## BaNb2F11 (space group Ibam)
r²SCAN results
on-site magnetic moment m_Nb: 0.24 μB